According to r2SCAN on r2SCAN+rVV10 geometries, 2H-phase MoTe₂ (P63/mmc) with 12.5% substitution of Nb for Mo (dopant density 1.6×10²¹ cm⁻³) (layered bulk, neutral dopants in a periodic supercell, undoped r2SCAN+rVV10 lattice parameters, without SOC) (remark: not checked against measurements) has an energy of the conduction valley at K relative to the band edge (undoped host) of 0.139 eV, a change on doping in the energy of the conduction valley at K relative to the band edge of 0.031 eV, a depth of the valence valley at K below the valence band edge (undoped host) of 0.071 eV and a change on doping in the depth of the valence valley at K below the valence band edge of -0.047 eV. According to TASK on r2SCAN+rVV10 geometries, Nb-doped 2H-MoTe₂ (P63/mmc) with 3.12% of Mo sites substituted (4.1×10²⁰ cm⁻³) (layered bulk, neutral dopants in a periodic supercell, undoped r2SCAN+rVV10 lattice parameters, without SOC) (remark: not checked against measurements) has an energy of the conduction valley at K relative to the band edge (undoped host) of 0.027 eV, a change on doping in the energy of the conduction valley at K relative to the band edge of 0.007 eV, a depth of the valence valley at K below the valence band edge (undoped host) of 0.038 eV and a change on doping in the depth of the valence valley at K below the valence band edge of -0.020 eV.